According to DFT (PBEsol), Al1 B3 Co8 [P422] has a total magnetic moment per atom of 0.62 μB per atom.
According to SCAN+rVV10, C3 Ge1 Si3 Sn1 [P3m1] has a formation energy per atom of 0.38 eV/atom.
According to hybrid DFT (HSE06), Bi3SbSi6S18 [P3] has a calculated bandgap of 2.87 eV.
According to DFT (PBEsol), cadmium on the palladium site in Co1 Pd1 V2 [P4/mmm] (1 in every 8 substituted) has a ΔE_sub of 1.20 eV.
At the HSE12s+SOC level, Bi3 Hf4 Sb5 [Fmm2] shows an average volume per atom of 25.0 Å^3/atom.
At the MACE-MPA-0 (machine-learned potential) level, Ga3 Sr2 [Cmcm] (remark: without LO-TO splitting) shows a top zone-centre optical mode of 178 cm-1.
According to r2SCAN+D3(BJ)-ATM, Pt4 S5 Se5 Zr1 [Cm] has a formation energy per atom of -0.72 eV/atom.
According to OFR2, zinc on the indium site in Al1 B1 In2 Sb4 [Pmm2] (1 in every 8 substituted) has a calculated occupied-unoccupied gap of 0.000 eV.
At the hybrid DFT (HSE06) level, a (001) thin film of In1 Mg3 Pd1 (thickness ≈ 9 Å, indices referred to the ordered cell, Tl substituted for the outermost In) (remark: doubtful) shows a density of states within about 0.2 eV of the Fermi energy of 0.370 states/eV per atom.
According to DFT (r2SCAN), Al1 Ti2(101̄0) [P6₃/mmc] (7.8 Å thick) has a density of states within about 0.2 eV of the Fermi energy of 1.472 states/eV per atom.
According to HSE06+D3(BJ), cadmium on the vanadium site in 1T-VSe₂ (1 in every 9 substituted) has a largest single-site spin moment (m_max) of 2.006 μB.
According to DFT (r2SCAN), Cr1 Cs1 Se2 [R3m] has a K0 of 47 GPa.
At the r2SCAN+D3(BJ) level, rhodium on the bismuth site (site 2 of 2) in Bi2 O4 Sr1 [C2/m] (1 in every 8 substituted) shows a net spin magnetic moment per cell of 2 μB.
In experiments on SiO2 (amorphous, fused silica), the band gap is 9.0 eV (298 K). According to M08-HX, coesite (SiO2) [C2/c] has a calculated largest energy gap near the Fermi level of 10.44 eV and a calculated occupied-unoccupied gap of 10.44 eV.
According to DD-PBE0, a neutral vacant bromine site in Br2 O5 Sb4 [P2₁/c] (44 atoms/cell) has a calculated occupied-unoccupied gap of 1.985 eV, a net spin magnetic moment per cell of 1 μB and a largest single-site spin moment (m_max) of 0.151 μB.
According to HSEsol, C3 Si1 Ti8 [R3̄m] has a density of states within about 0.4 eV of the Fermi energy of 0.421 states/eV per atom.
According to PBEsol+DMFT, zirconium on the scandium site in Co1 Ir2 Sc3 Sn3 [P6̄2m] (1 in every 9 substituted) has a maximum long-time d-shell magnetic moment in the paramagnetic phase of 0.378 μB and a maximum instantaneous local moment of a d shell of 1.399 μB.
According to hybrid DFT (HSE06), Nb1 O4 Ti1 [Cm] (remark: doubtful: the average over energy may be far from the value at the Fermi level itself, and can even change the other way) has a density of states within about 0.4 eV of the Fermi energy of 0.327 states/eV per atom.
According to DFT (r2SCAN), a neutral O interstitial in SnS [P21/m] (32-atom cell, Sn-rich) (remark: doubtful: it includes the strain energy of another functional's geometry) has a defect formation enthalpy ΔHf of -0.58 eV.
According to hybrid DFT (HSE06), a neutral vacant bismuth site (next to 3 Au and 3 Cu) in Au1 Bi2 Cu3 Sn2 [P3m1] (32 atoms/cell) has a density of states within about 0.4 eV of the Fermi energy of 0.354 states/eV per atom.
At the PBEsol+DMFT level, perovskite LuMnO₃ shows a maximum long-time d-shell magnetic moment in the paramagnetic phase of 3.864 μB and a maximum instantaneous local moment of a d shell of 3.955 μB.
According to DFT (r2SCAN), antimony on the germanium site in Cs2 Ge1 P2 [Ibam] (1 in every 6 substituted) has a net spin magnetic moment per cell of 1 μB and a largest single-site spin moment (m_max) of 0.118 μB.
At the r2SCAN+SOC level, the (110) surface of Mg3IrCu [Cmcm] (8.6 Å film) shows a work function φ of 3.52 eV.
According to hybrid DFT (HSE06), B1 Ir1(100) [Cmcm] (6.0 Å thick) (remark: doubtful: it includes the strain energy of another functional's geometry) has a surface energy of 2.71 J/m^2.